Q: What does DFT (r2SCAN) give for Sb at a substitutional site (Sb_Re) in Re (space group P6_3/mmc)?
A: The Sb Bader charge is 0.08 e, the magnetic moment on the Sb atom is 0 μ_B, the V_rel is 4.7 Å³ and the d_min(Sb-Re) is 2.80 Å.

Task: estimate the DFT (r2SCAN) result for an excess Sb atom in non-crystalline Cu50Ta50 (initially placed in the largest voids and relaxed, averaged over sites) (remark: a learned potential made the glass).
Answer: net atomic charge of Sb at its resting site from Bader analysis -0.57 e, V_Bader(Sb) at the energy minimum 21.0 Å³, magnetic moment of Sb at rest (not at a saddle point) 0 μ_B and minimum interatomic distance to Sb at its resting site 2.56 Å

Q: What does DFT (r2SCAN) give for a substitutional Sb impurity at the Si site (Sb_Si) in ruthenium silicide (RuSi) (space group Pm-3m)?
A: The Sb Bader charge is 0.69 e, the magnetic moment on the Sb atom is 0 μ_B, the V_rel is 10.1 Å³, the d_min(Sb-Ru) is 2.59 Å and the d_min(Sb-Si) is 2.98 Å.

Task: estimate the r2SCAN on r2SCAN+rVV10 geometries result for a Sb atom (in C4H12N2Sb; bonded to 2 N, and to N of the surface) of the adsorbed product of the step N-H* + Sb(NMe2)3 → N-Sb(NMe2)2* + HNMe2 on β-Si3N4(0001) with 6.0 NH2 and 6.0 NH per nm² (coverage 0.67 per nm²) (remark: the product may have lower forms).
Answer: net Bader charge of the antimony atom in the ground state 1.58 e

Task: estimate the DFT (r2SCAN) result for a single additional Sb atom in tantalum nitride (Ta4N5) (space group I4/m) (occupying a Ta site after displacing its Ta atom).
Answer: Sb Bader charge 2.05 e, magnetic moment on the Sb atom 0 μ_B, V_rel 13.4 Å³ and d_min(Sb-N) 2.04 Å

Q: What does DFT (r2SCAN) give for Sb migration by the vacancy mechanism in Mo3Al (space group Pm-3n) (starting from Sb on Mo's site and a vacancy of Mo, whose lowest pair has Sb moved to Al's site)?
A: The q_Bader(Sb) at the transition state is -0.67 e, the local magnetic moment on Sb in the transition state is 0 μ_B, the transition-state relaxation volume is 5.9 Å³, the closest Sb-Mo contact in the saddle-point configuration is 2.58 Å and the closest Sb-Al contact in the saddle-point configuration is 3.11 Å.

Task: estimate the DFT (r2SCAN) result for a substitutional Sb impurity at the Sc site (Sb_Sc) in intermetallic Al3Sc (space group Pm-3m).
Answer: Sb Bader charge -1.18 e, magnetic moment on the Sb atom 0 μ_B and d_min(Sb-Al) 2.91 Å

Q: What does DFT (r2SCAN) give for an excess Sb atom in non-crystalline Hf41Si11N48 (initially placed in the largest voids and relaxed, averaged over sites) (remark: a learned potential made the glass)?
A: The net atomic charge of Sb at its resting site from Bader analysis is -1.03 e, the V_Bader(Sb) at the energy minimum is 30.3 Å³, the magnetic moment of Sb at rest (not at a saddle point) is 0 μ_B and the minimum interatomic distance to Sb at its resting site is 2.67 Å.